Calculated properties

Al5Ga (space group Cmmm) by HSE => calculated bandgap energy 0.00 eV